Simulation summary

When BaSrMgWO6 [F-43m] is calculated with DFT-r2SCAN, the mean phonon frequency (Ba) is 121 cm-1, the mean phonon frequency (Sr) is 101 cm-1, the mean phonon frequency (Mg) is 328 cm-1, the mean phonon frequency (W) is 197 cm-1 and the mean phonon frequency (O) is 416 cm-1.